Calculated properties

When the (001) surface of BaSrGe3 in Cmcm (8.4 Å film) is calculated with HSE06 hybrid DFT, the electronic DOS in a window of about ±0.2 eV centered on the Fermi energy is 0.324 states/eV per atom.

We ran DFT (PBEsol) on the monoclinic Y2CuAl3(010) surface in Cm (film thickness 8.9 Å) (remark: doubtful) and found that its electronic DOS in a window of about ±0.2 eV centered on the Fermi energy is 0.745 states/eV per atom.

We ran HSE06 hybrid DFT on PdAuSnBi in P3m1 and found that its electronic DOS in a window of about ±0.2 eV centered on the Fermi energy is 0.350 states/eV per atom and its average vF is 10.84 10⁵ m/s.

When the orthorhombic Sc6NiGa5(010) surface in Cmmm (film thickness 6.9 Å) is calculated with BEEF-vdW, the electronic DOS in a window of about ±0.2 eV centered on the Fermi energy is 0.930 states/eV per atom.

When the rhombohedral Pt2AgB(11-20) surface in R3m (film thickness 4.5 Å) is calculated with DFT (PBEsol) (remark: doubtful), the electronic DOS in a window of about ±0.2 eV centered on the Fermi energy is 0.387 states/eV per atom.

We ran DFT (PBEsol) on the orthorhombic YB2C(100) surface in Pbam (film thickness 10.0 Å) and found that its electronic DOS in a window of about ±0.2 eV centered on the Fermi energy is 0.203 states/eV per atom.

We ran DFT (PBEsol) on the (001) surface of rock-salt ZrN in Fm-3m (20.5 Å film) and found that its electronic DOS in a window of about ±0.2 eV centered on the Fermi energy is 0.346 states/eV per atom.

When the rhombohedral Mn2Fe2Co(0001) surface in R-3m (film thickness 9.9 Å) is calculated with vdW-DF3-opt1, the electronic DOS in a window of about ±0.2 eV centered on the Fermi energy is 1.357 states/eV per atom.